{"compound": "Al2BiLaO6", "space_group": "R3, rhombohedral", "method": "PBE+D3", "remark": "doubtful: it includes the strain energy of another functional's geometry", "alloy formation enthalpy from the R3c parent compounds BiAlO3 and LaAlO3 [meV per atom]": -0.134}